DFT-r2SCAN gives Mo3Sb7 (Im-3m) a formation energy of 0.0 eV per atom.
RPBE predicts that spodumene (LiAlSi2O6) has an isotropic shear modulus of 68.3 GPa, an isotropic Young's modulus of 172 GPa, an isotropic Poisson's ratio of 0.256, an elastic constant C11 of 185 GPa, an elastic constant C12 of 67.3 GPa and an elastic constant C13 of 90.0 GPa. Experimentally, it has a shear modulus of 72 GPa (spodumene, single crystal, 298 K, isotropic average) and a Poisson's ratio of 0.26 (spodumene, isotropic Voigt-Reuss-Hill average from single-crystal elastic constants). Experimentally, LiAlSi2O6 (keatite type, P41212) has a Young's modulus of 118 GPa (ceramic).